DFT results

At the hybrid DFT (HSE06) level, Ge on Si's site next to interstitial C in diamond cubic Si in Fd-3m (net spin 0 μB at charge 0 and 1 μB at charge -1) (remark: such energies were too low in their lab check) shows a vertical photoionization energy (electron release from charge -1) of 0.29 eV, a vertical emission energy if radiative (hole capture at charge -1) of 0.85 eV and a vertical photoionization energy (hole release from charge 0) of 1.09 eV.
At the hybrid DFT (HSE06) level, substitutional Si on the Hf site in ordered Hf$_{0.5}$Zr$_{0.5}$O$_2$ in Pc, no. 7 (net spin 0 μB at charge 0 and 1 μB at charge -1, in a metastable form at charge 0) (remark: such energies were too low in their lab check) shows a vertical photoionization energy (electron release from charge -1) of 2.88 eV.
According to DFT (r2SCAN), a pair made of a vacant In site and substitutional N on the O site in cubic In$_2$O$_3$ (on the In site with 6 O neighbours at a mean 2.19 Å, net spin 0 μB at charge +2 and 1 μB at charge +1) (remark: it has rearranged away from the named sites; one charge is never the lowest (negative U); such energies were too low in their lab check) has a vertical photoionization energy (electron release from charge +1) of 1.43 eV.
According to DFT (r2SCAN), Zr on Ga's site next to a vacancy of Ga in beta-Ga2O3 in C2/m (on the Ga site with 4 O neighbours at a mean 1.84 Å and the Ga site with 4 O neighbours at a mean 1.84 Å, net spin 1 μB at charge -1 and 0 μB at charge -2, in a metastable form at charge -1) (remark: it has rearranged away from the named sites; one charge is never the lowest (negative U); the host also self-traps holes; such energies were too low in their lab check) has a vertical photoionization energy (hole release from charge -1) of 1.82 eV.
At the hybrid DFT (HSE06) level, substitutional Zr on the Y site in C-type Y$_2$O$_3$ (on the Y site with 6 O neighbours at a mean 2.28 Å, net spin 0 μB at charge +1 and 1 μB at charge 0, in a metastable form at charge +1) (remark: such energies were too low in their lab check) shows a vertical photoionization energy (electron release from charge 0) of 1.84 eV.
At the HISS level, a pair made of a vacant N site and substitutional P on the N site in GaN (net spin 0 μB at charge +1 and 1 μB at charge 0, in a metastable form at charge +1) (remark: such values missed their lab check) shows a vertical photoionization energy (electron release from charge 0) of 1.75 eV, a vertical emission energy if radiative (hole capture at charge 0) of 2.31 eV and a vertical photoionization energy (hole release from charge +1) of 4.01 eV.
According to HISS, substitutional Ni on the Ti site in rutile TiO$_2$ in P4$_2$/mnm, no. 136 (net spin 1 μB at charge +1 and 0 μB at charge 0) (remark: one charge is never the lowest (negative U); the spin is unsure; the same atoms are lower as another defect; a lower electronic state was found; depends on the cell's size; the host also self-traps holes; such values missed their lab check) has a vertical photoionization energy (hole release from charge +1) of 2.05 eV.